Task: estimate the r²SCAN+rVV10 result for an isolated HF molecule on free-standing graphene with a di-vacancy rimmed by 4 substitutional N atoms (at the transition state for passing through).
Answer: COM–sheet midplane separation 0.04 angstrom, COM-to-defect-center distance projected onto the sheet plane 0.15 angstrom, acute angle between the line from the molecule's F to its H and the sheet's normal 67 degrees, charge carried by the molecule according to Bader partitioning 0.01 e, minimum distance between H of the molecule and N of the sheet 1.24 angstrom and intramolecular F–H distance 1.060 angstrom

Task: estimate the rev-vdW-DF2 result for an ordered monolayer of the carboxylic acid C9H18O2 (R-COOH → RCOO* + H*, R = octyl, H* on a surface anion) on bare AlN(10-10) surface (2.59 molecules per nm², 2 per cell) (remark: this kind of calculation missed its lab check; such tilts were far too large).
Answer: average tail tilt angle from the surface normal 64 degrees

Q: What does r2SCAN meta-GGA give for an O atom (bonded to 4 Zn; 2.91 Å from the defect) at interstitial H (charge -1; as H on metal; nearest metals Zn at 1.7 Å, In at 1.9 Å, In at 2.8 Å, Zn at 2.8 Å and Zn at 2.9 Å) in amorphous In-Zn mixed oxide with a molar In-to-Zn ratio of 1:5 (remark: such values missed their lab check; a learned potential made the glass; usually not the lowest form at this charge)?
A: The ¹⁷O QCC (C_Q) is 2.44 MHz and the electric-field-gradient (EFG) asymmetry η is 0.44.

Task: estimate the ωB97M-V//ωB97X-D3(BJ) result for the gas-phase dissociation MnCp(CO)2(PH3)⁺ → MnCp(CO)2⁺ + PH3 (remark: not checked against measurements; the double hybrid and the other functionals disagree; a ground state's spin is unsure).
Answer: dissociation energy at 0 K 1.27 eV

Task: estimate the r²SCAN+rVV10//rev-vdW-DF2 result for CH<sub>2</sub>/Rh(111) precovered with hfac at a density of 1.3 nm⁻² (1.57 nm² cell, hfac: hexafluoroacetylacetonate) (remark: the same calculation in rev-vdW-DF2 missed its lab check on clean surfaces; the slab's lower magnetic state isn't used).
Answer: E<sub>f</sub> (vs. CH<sub>4</sub>(g), H<sub>2</sub>(g)) 0.62 eV

Task: estimate the HSE06 hybrid DFT result for the Al<sub>Si</sub>–S<sub>O</sub> center in quartz (SiO<sub>2</sub>) (space group P3<sub>2</sub>21, #154) (charge +2, spin 1/2, about C1 symmetry, nucleus: S with 1 O at 1.58 Å and 1 Si at 2.35 Å, part of the defect and with the most spin) (remark: the sign means little, as η is near 1).
Answer: e²Qq/h of ³³S -36.7 MHz and EFG asymmetry (V<sub>xx</sub> − V<sub>yy</sub>)/V<sub>zz</sub> 0.99

Task: estimate the r2SCAN meta-GGA result for interstitially incorporated Co in amorphous GeSe (Fermi level at mid-gap) (remark: not checked against measurements; a learned potential made the glass; an electronic state is unsure).
Answer: thermodynamically stable charge state 0.00 e

Q: What does RPBE give for O diffusion along the coincidence-site-lattice interface between Mo(110) and N-terminated TiN(111) (matched at 14:13 surface cells, rotated by 0.8°, TiN strained by 0.2% and -2.7%) (remark: the same calculation in r2SCAN missed its lab check; an idealized interface)?
A: The interstitial O migration energy along [-111] is 1.60 eV and the interstitial O migration energy along [1-12] is 1.60 eV.

Task: estimate the HSE06 on r²SCAN geometries result for a Zn atom (bonded to 4 O; to 5 O without the defect; 3.38 Å from the defect) at interstitial H (charge -1; as H on metal; nearest metals Zn at 1.7 Å, Zn at 1.7 Å, Ga at 2.9 Å, Zn at 3.1 Å and Ga at 3.4 Å) in amorphous multicomponent oxide with In, Ga and Zn cations in a mole ratio of 1:3:6 (remark: such values missed their lab check; a learned potential made the glass; usually not the lowest form at this charge).
Answer: C_Q (e²qQ/h) of ⁶⁷Zn -14.3 MHz

Q: What does r2SCAN meta-GGA give for the N<sub>i</sub>–v<sub>Al</sub> center in Al<sub>2</sub>Pt (space group Fm-3m, #225) (remark: not checked against measurements; a lower pair with a displaced host atom isn't counted; only metastable, as the same atoms are lower as a pair)?
A: The formation energy relative to the most stable N site in the extreme Pt-rich limit, where a native defect has zero formation energy is 2.00 eV, the formation energy relative to the most stable N site in the extreme Al-rich limit, where a native defect has zero formation energy is 3.86 eV and the formation energy relative to the most stable N site, at the midpoint of the chemical potential range is 2.75 eV.

Q: What does r²SCAN + T-matrix and Boltzmann transport give for a P<sub>i</sub> center in alpha-Al<sub>2</sub>O<sub>3</sub> (space group R-3c, #167) (charge -1, no free-carrier scattering, 1e20 defects/cm³) (remark: this method missed its lab check on dopants that give free carriers; the defect's scattering is probably a little low)?
A: The average rate of phonon scattering by defects at 2 THz is 4.1 ns⁻¹, the average rate of phonon scattering by defects at 3 THz is 33 ns⁻¹, the average rate of phonon scattering by defects at 4 THz is 360 ns⁻¹, the average rate of phonon scattering by defects at 6 THz is 300 ns⁻¹, the average rate of phonon scattering by defects at 8 THz is 250 ns⁻¹ and the average rate of phonon scattering by defects at 12 THz is 270 ns⁻¹.

Task: estimate the HISS result for interstitial O near the interface of HfO2 on Si(001) (0.5 Å into the amorphous HfO2 from interface 1, the upper (001) face of Si against HfO2, bonded to 1 Hf + 2 Si at charge 0, bonded to 1 Hf + 1 Si at charge -2) (remark: one site in one model; one charge is only metastable; its rebonding leaves an atom further out short of a bond; the defect moves or rebonds away from this site; not converged with the cell's size; the same calculation in HSE06 missed its lab check).
Answer: (0/-1) charge transition level above the Si VBM 4.42 eV

Q: What does r²SCAN on HSE06 geometries give for a F substitutional on C paired with a vanadium substitutional on Si in 4H-SiC (4H polytype, charge -1, spin 3/2, on the hexagonal site of Si and the quasi-cubic site of C, about Cs symmetry, nucleus: C with 3 Si at 1.84 Å and 1 V at 2.04 Å, 2.04 Å from the atom with the most spin) (remark: in a test radical the isotropic part was over 25% off the all-electron value)?
A: The A<sub>iso</sub>(¹³C) is -9.20 MHz and the dipolar ¹³C hyperfine coupling constant T (A∥ = a<sub>iso</sub> + 2T) is -0.35 MHz.

Task: estimate the harmonic transition-state theory on r²SCAN+rVV10//rev-vdW-DF2 result for the reaction Ni(EtCp)* + H* → Ni* + EtCpH* on Al-terminated NiAl(100) (EtCpH: 1-ethylcyclopentadiene) (remark: the same calculation in rev-vdW-DF2 missed its lab check on barriers; the saddle is only one stage's, and another may be higher; DFT didn't follow the whole path; the saddle is mainly another motion than the bond's breaking).
Answer: log10(k<sub>f</sub>/s⁻¹) at 200 °C, per site at unit coverages -12.1, log10(k<sub>f</sub>/s⁻¹) at 300 °C, per site at unit coverages -8.1, log10(k<sub>f</sub>/s⁻¹) at 400 °C, per site at unit coverages -5.2 and log10 of the reverse rate constant in s⁻¹ at 300 °C, per site at unit coverages -0.8

Task: estimate the r²SCAN+rVV10 result for an unsupported (210) nanosheet comprising 8 cationic layers of antipolar Pbca-ZrO<sub>2</sub> (indexed on a 10.1 × 5.3 × 5.1 Å cell, with 3 H2O taken up on each face per 74 Å² cell) (remark: not checked against measurements).
Answer: average bond length d<sub>avg</sub> between surface OH and its 3 coordinating cations 2.30 angstrom and average Bader charge on surface OH groups coordinated to 3 metal atoms -0.70 e

Q: What does PBEsol on HSE06 geometries give for Ag on Si's site in zinc-blende SiGe (space group F-43m) (an ordered alloy, charge -2, spin 1/2, about C1 symmetry, nucleus: Si with 4 Ge at 2.40 Å, 6.04 Å from the atom with the most spin) (remark: the isotropic part lacks core polarization)?
A: The ²⁹Si isotropic hyperfine coupling constant is -16.2 MHz and the ²⁹Si dipolar hyperfine coupling T (A∥ = a<sub>iso</sub> + 2T) is -2.31 MHz.